First-principles data

compound & symmetry & system & method & remark & result \\
\hline
TcCu48Ge7 & Pmm2 & (001) surface & RPBE & - & adsorption energy of H by RPBE -0.18 eV; adsorption energy of OH by RPBE 0.00 eV; adsorption energy of H less that of OH by RPBE -0.18 eV \\
NbGa2(013) & Pnma & slab: large & RPBE & - & adsorption energy of H by RPBE -0.43 eV \\
ScHf8TiN12(001) & P2/m & slab: large & RPBE & - & adsorption energy of H by RPBE -0.42 eV; adsorption energy of S by RPBE -0.66 eV; adsorption energy of H less that of S by RPBE 0.24 eV \\
W2CoGa(001) & P4/nmm & slab: large & RPBE & - & adsorption energy of H by RPBE -0.21 eV \\
MnTi2O4 & Pnnm & (021) surface & RPBE & - & adsorption energy of H by RPBE 0.09 eV \\
Rb2BaAu4(001) & Immm & - & RPBE & relaxed again to a c axis 7% longer than its try's & adsorption energy of H by RPBE -0.01 eV; adsorption energy of O by RPBE 1.15 eV; adsorption energy of H less that of O by RPBE -1.16 eV \\
CoNi2Si6(0001) & P-3m1 & - & RPBE & - & adsorption energy of H by RPBE 0.18 eV; adsorption energy of S by RPBE -0.35 eV; adsorption energy of H less that of S by RPBE 0.53 eV \\
TiSi2 & I41/amd & - & RPBE & - & adsorption energy of H by RPBE -0.15 eV \\
CaLa2ZrO6 & P21/c & (010) surface & RPBE & - & adsorption energy of H by RPBE 0.70 eV \\
Zr3NiSb7(100) & Pnma & - & RPBE & - & adsorption energy of H by RPBE 0.05 eV \\
LaNi & Cmcm & (010) surface & RPBE & - & adsorption energy of H by RPBE -0.49 eV \\
Rh7CuGe8(011) & Pm & - & RPBE & - & adsorption energy of H by RPBE -0.21 eV \\
YbPtInGa & Pnma & (001) surface & RPBE & - & adsorption energy of H by RPBE -0.15 eV \\
ScRu2B2(111) & Fddd & slab: large & RPBE & - & adsorption energy of H by RPBE -0.72 eV; adsorption energy of N by RPBE -0.98 eV; adsorption energy of H less that of N by RPBE 0.26 eV \\
Zr2CO(100) & Fd-3m & slab: large & RPBE & - & adsorption energy of H by RPBE -0.25 eV \\
La4GaTe3 & Pm-3m & (100) surface & RPBE & - & adsorption energy of H by RPBE -0.25 eV; adsorption energy of NH2 by RPBE -0.34 eV; adsorption energy of H less that of NH2 by RPBE 0.09 eV \\
Ta14NbSn(001) & Cmmm & - & RPBE & - & adsorption energy of H by RPBE -0.86 eV; adsorption energy of OH by RPBE -1.61 eV; adsorption energy of H less that of OH by RPBE 0.75 eV \\
Fe3NiP3(410) & Pnma & - & RPBE & - & adsorption energy of H by RPBE -0.50 eV; adsorption energy of OH by RPBE -0.82 eV; adsorption energy of H less that of OH by RPBE 0.31 eV \\
Li2NiSn(110) & F-43m & - & RPBE & - & adsorption energy of H by RPBE -0.35 eV \\
NbMo2O6(110) & P42/mnm & - & RPBE & - & adsorption energy of H by RPBE -0.55 eV \\
Ga4Sb3As(100) & P-43m & - & RPBE & relaxed again to a volume 9% larger than its try's & adsorption energy of H by RPBE 0.57 eV \\
NiCu8Sn3 & Cmcm & (310) surface, slab: large & RPBE & - & adsorption energy of H by RPBE -0.28 eV; adsorption energy of S by RPBE -1.01 eV; adsorption energy of H less that of S by RPBE 0.73 eV \\
Ru3Ir(0001) & R-3m & slab: large & RPBE & - & adsorption energy of H by RPBE -0.27 eV \\
Li3Rh4AgCd4Sn4(110) & P-43m & - & RPBE & relaxed again to a volume 9% larger than its try's & adsorption energy of H by RPBE -0.18 eV \\
PrRh4B4 & P42/nmc & (001) surface & RPBE & - & adsorption energy of H by RPBE -0.32 eV; adsorption energy of S by RPBE -1.39 eV; adsorption energy of H less that of S by RPBE 1.08 eV \\
BaNbO3(100) & P23 & - & RPBE & - & adsorption energy of H by RPBE -0.78 eV \\
Co7Si18 & C2/m & - & RPBE & - & adsorption energy of H by RPBE -0.30 eV \\
Rh4Ti3Te4 & I-42m & - & RPBE & - & adsorption energy of H by RPBE -0.65 eV \\
Ni6HgIn(10-10) & P-6m2 & - & RPBE & relaxed again to a volume 8% larger than its try's & adsorption energy of H by RPBE -0.46 eV; adsorption energy of OH by RPBE 0.24 eV; adsorption energy of H less that of OH by RPBE -0.70 eV \\
ThCoGe2(131) & Cmcm & - & RPBE & - & adsorption energy of H by RPBE -0.12 eV \\
Mn9Ag2Al5(001) & P4/mmm & slab: large & RPBE & - & adsorption energy of H by RPBE -0.42 eV; adsorption energy of N by RPBE -1.21 eV; adsorption energy of H less that of N by RPBE 0.79 eV \\
Ti2Nb3S4(10-1) & C2/m & slab: large & RPBE & - & adsorption energy of H by RPBE 0.16 eV \\